DFT results

* bare AlN(10-10), C atom (bonded to F and 2 C, and to Al of the surface) of intact adsorbed hexafluorobutadiene, coverage 1.08 per nm²: r2SCAN ΔSCF on r2SCAN+rVV10 geometries (remark: its lab check passed, but had no case like this; at best metastable, as a reacted form is lower) core-level C 1s binding energy (from the vacuum level of the adsorbate-free surface, calibrated to one measured line) 291.39 eV
* Hf (space group P6$_{3}$/mmc, hexagonal), rhodium diffusion by exchange with a vacancy, Hf-site substitutional–vacancy pair, vacancy also on the Hf site: optB86b-vdW on r2SCAN geometries (remark: the same calculation in r2SCAN missed its lab check on differences between solutes) activation energy of diffusion with equilibrium vacancies 2.94 eV, activation energy of diffusion at a fixed vacancy concentration 0.62 eV
* single Ti adatom on Ru(0001) with both in-plane lattice constants reduced by 3%: r2SCAN+rVV10 distance to the nearest Ru atom (at the easiest hop's saddle) 2.29 Å, height above the clean surface's outermost atom (at the easiest hop's saddle) 1.86 Å, Bader charge (at the easiest hop's saddle) 1.14 e, magnitude of its Hirshfeld spin moment (at the easiest hop's saddle) 0.00 μB
* clean cubic TaN(100) in a distorted geometry, O atom (bonded to C, and to Ta of the surface; one of 4 alike) of intact adsorbed dicobalt hexacarbonyl tert-butylacetylene, adsorption density 0.65 nm⁻²: PBEsol ΔSCF on r2SCAN+rVV10 geometries (remark: its lab check passed, but had no case like this; the thin slab distorts; the surface is metastable, as it has a lower form; a lower magnetic state wasn't used; partly dissociated, with a bond stretched by over 18%; the slab is probably too thin, so it may be 0.4 eV off) core-level O 1s binding energy (from the Fermi level, calibrated to one measured line) 532.08 eV
* rearranged form of α-cristobalite SiO2(101) with NH2, recoil ejection of Si(NH2) from the surface, Si(NH$_{2}$) launched as a whole along the outward normal, its Si having 3 bonds to surface O and lying 2.35 Å below the outermost atom, 1.63 nm² surface cell, T = 0 K: HSE06 on r2SCAN geometries (remark: not checked against measurements) frozen-atom removal energy (to take neutral Si(NH2) far away with every atom frozen) 15.67 eV
* β-Ga$_{2}$O$_{3}$ (space group C2/m, monoclinic), chlorine–zinc defect pair ($\mathrm{Cl_{O}}$–$\mathrm{Zn_{Ga}}$), ground-state configuration in each charge state: r2SCAN (remark: not checked against measurements) lowest principal value of the elastic dipole (positive if it expands the crystal) (charge +2, Fermi level at the valence band top) 5.9 eV, middle principal value of the elastic dipole (positive if it expands the crystal) (charge +2, Fermi level at the valence band top) 17.9 eV, highest principal value of the elastic dipole (positive if it expands the crystal) (charge +2, Fermi level at the valence band top) 19.7 eV
* surface reaction HCOOH* → HCO* + OH* on the (211) facet of Ir precovered with 1.6 acac nm⁻², 1.82 nm² cell, acac: acetylacetonate: r2SCAN+rVV10//rev-vdW-DF2 (remark: not checked against measurements; the layer rearranges into a lower form than its reference; the layer has a lower arrangement that the search missed; the search may have missed a lower arrangement of the layer) reaction energy (each species adsorbed separately) -1.01 eV
* amorphous indium gallium oxide with an atomic In:Ga ratio of 3:1, O atom (bonded to 2 In and 1 Ga; 3.26 Å from the defect) at an O vacancy (charge +2; the missing O was bonded to 2 In and 1 Ga; nearest metals Ga at 2.0 Å, In at 2.5 Å, In at 3.0 Å, In at 3.2 Å and Ga at 3.4 Å): HSE06 on r2SCAN geometries (remark: such values missed their lab check; a learned potential made the glass; includes a lasting rearrangement of the glass) quadrupole coupling C_Q of ¹⁷O 5.58 MHz
* Rh (space group Fm$\bar{3}$m, cubic), step along [1-10] on the (110) surface, no reconstruction, monolayer-high, from the (7 7 $\bar{1}$) vicinal surface with 13.2 Å wide terraces: r2SCAN+rVV10 on rescaled PBEsol geometries (remark: run without spin, though a magnetic state lies lower; rough, as it depends on the slab's thickness; such dipoles came out smaller than the few measured ones) step dipole moment per period (positive if it lowers the work function) -0.070 D
* bare W(110), C atom (bonded to H and 2 C, and to W of the surface; C-C 1.45 to 1.46 Å, C-surface W 2.19 Å; one of 2 alike) of intact adsorbed pyridine, coverage 0.88 per nm²: RPBE ΔSCF on r2SCAN+rVV10 geometries (remark: not checked against measurements) core-level C 1s binding-energy shift (relative to C bonded to H and 2 C in gaseous pyridine, the lower in binding energy of 2 such, after adding the adsorbate-free surface's work function) -1.95 eV
* monoclinic HfO$_{2}$ (space group P2$_{1}$/c, monoclinic), fluorine–lutetium defect pair ($\mathrm{F_{O}}$–$\mathrm{Lu_{Hf}}$), charge -1, spin 1/2, on the O site with 3 Hf at a mean 2.08 Å, about C1 symmetry, nucleus: Hf with 6 O at 2.07 to 2.28 Å and 1 F at 2.16 Å, with the most spin: HSE06 (remark: hardly checked against measurements for such a metal; the orbital term is left out, and may be large; the isotropic part lacks core polarization) principal ¹⁷⁷Hf hyperfine value (smallest in size) 3.14 MHz, principal ¹⁷⁷Hf hyperfine value (middle in size) -15.2 MHz, principal ¹⁷⁷Hf hyperfine value (largest in size) -22.6 MHz
* an O vacancy with added F near the interface of amorphous Al2O3 on amorphous SiO2, 2.6 Å into the amorphous Al2O3 from interface 1: TASK (remark: one site in one model; includes a wider rearrangement of the stack; the same calculation in HSE06 missed its lab check) transition level above valence band of amorphous Al2O3 (+1/-1) 4.50 eV
* rutile GeO$_{2}$ (space group P4$_{2}$/mnm, tetragonal), yttrium-on-germanium substitution ($\mathrm{Y_{Ge}}$), total spin moment of 1 μB in the 0 charge state and 0 μB in the -1 charge state: HSE06 transition level above valence band (0/-1) 0.34 eV, transition level below conduction band (0/-1) 3.43 eV
* MoH2(EtCp)2 adsorbed on Mo(110) precovered with 9.1 CO per nm², 1.75 nm² cell: rev-vdW-DF2 (remark: this method missed its lab check on clean surfaces; an adsorbate's ring lies on the surface, and has nearly left its metal; an adsorbed state may be short-lived) adsorption energy (negative if bound) -3.19 eV
* CaO (space group Fm$\bar{3}$m, cubic), tensile loading in the [100] direction, uniaxial stress state: r2SCAN (remark: past the first instability in r2SCAN) transverse strain (along [010], at 10% tensile strain) -1.6 %, transverse strain (along [010], at 12.5% tensile strain) -2.0 %, transverse strain (along [010], at 15% tensile strain) -2.2 %, transverse strain (along [010], at 17.5% tensile strain) -2.5 %, transverse strain (along [010], at 20% tensile strain) -2.7 %, transverse strain (along [010], at 22.5% tensile strain) -2.9 %
* AlCl3 on Al-terminated RuAl(100) with a preadsorbed CO density of 11.2 × 10¹⁴ cm⁻², 1.07 nm² cell: rev-vdW-DF2 (remark: it may split as it lands) Al-Cl bond length within the adsorbate 2.08 Å
* O vacancy near the a-HfO$_{2}$/monolayer-MoS$_{2}$ interface, 4-coordinated site (all Hf) in amorphous HfO$_{2}$, 3.0 Å away from interface 2: HSE06+D3(BJ) (remark: one site in one model; one charge is only metastable; a nearby site is lower; a lower state of another sort isn't counted; a lower structure may be missing; this method missed its lab check; includes rebonding) vertical level above valence band of monolayer MoS2 (charge +1 to +2) 1.16 eV, relaxation energy after the vertical transition (charge +1 to +2) 1.53 eV, mass-weighted displacement ΔQ between the charge states (+2/+1) 10.5 amu^½ Å
* hydroxylated wurtzite ZnO(0001), with 5.6 bridging OH per nm², surface Zn atom (bonded to 3 O, and to Cl of the adsorbate; 1.3 Å below the adsorbate-free surface's top heavy atom; one of 2 alike) beside reacted TaCl5 (split into Cl4Ta (on O and Zn) and Cl (on Zn)), coverage 0.92 per nm²: HSE06 ΔSCF on r2SCAN+rVV10 geometries (remark: its lab check passed, but had no case like this; the slab has an unscreened polarization field; the slab's own field lowers the top's lines by roughly 0.2 eV against the substrate's; other products may be lower) core-level Zn 2p3/2 binding-energy shift (relative to the substrate's own line) 0.31 eV
* gas-phase dissociative ionization e⁻ + YEt2(NH2) → YEt(NH2) + C2H5⁺ + 2 e⁻: B2GP-PLYP-D3(BJ)//ωB97X-D3(BJ) (remark: not checked against measurements) thermochemical threshold energy at 0 K 10.76 eV
* cobalt interstitial in amorphous AlN, net charge +2, Fermi energy at midgap, cell average over ground-state sites: r2SCAN+rVV10 on r2SCAN geometries (remark: not checked against measurements; a learned potential made the glass) solution energy (against bulk Co) 2.38 eV, solution energy (against a free Co atom) -2.51 eV
* single C atom on a pristine freestanding 1H-MoS$_{2}$ monolayer: r2SCAN+rVV10 (remark: r2SCAN+rVV10 missed the one such barrier measured; bonds of the sheet break open) energy relative to the free atom (at the transition state for passing through) -1.62 eV
* rutile SnO$_{2}$ (space group P4$_{2}$/mnm, tetragonal), silver-on-tin substitution ($\mathrm{Ag_{Sn}}$), charge 0, spin 1/2, about C2h symmetry, nucleus: Sn with 6 O at 2.05 to 2.09 Å, 3.71 Å from the atom with the most spin, mean of 2 alike: HSE06 (remark: the isotropic part lacks core polarization) isotropic ¹¹⁹Sn hyperfine coupling a 14.1 MHz, axial ¹¹⁹Sn hyperfine coupling b (A∥ = a + 2b) -1.07 MHz
* a-In–Ga–Zn–O with cation ratio In:Ga:Zn = 2:1:2, O atom (bonded to 2 In and 1 Zn at 1.88 to 2.10 Å), non-defective cell, melt-quench realization 7: r2SCAN (remark: such values missed their lab check; a learned potential made the glass) quadrupole coupling C_Q of ¹⁷O -4.00 MHz, field-gradient asymmetry η 0.67
* reaction AlH3(N(CH3)3)* → AlH2(N(CH3)3)* + H* on Al/Ir-terminated IrAl(110) precovered with 15.6 Ir per nm², 1.02 nm² surface supercell: harmonic transition-state theory on r2SCAN+rVV10//rev-vdW-DF2 (remark: the same calculation in rev-vdW-DF2 missed its lab check on clean surfaces' barriers; a bond is so stretched that an adsorbate may be little more than its pieces; an adsorbed state may be short-lived; it may split as it lands; may be too fast, as any rise to the separated fragments isn't counted) log10 of the forward rate constant in s⁻¹ (200 °C) 11.0, log10 of the forward rate constant in s⁻¹ (300 °C) 11.3, log10 of the forward rate constant in s⁻¹ (400 °C) 11.6